CdSe (F-43m), coherent twin boundary on (111), a rotation twin, repeated every 36 Å
functional: TASK on r2SCAN geometries
remark: not checked against measurements; a shift away from the gap comes only from the repetition
calculated band gap narrowing: -0.006 eV
valence band edge relative to the perfect crystal's: 0.002 eV
conduction band edge relative to the perfect crystal's: 0.008 eV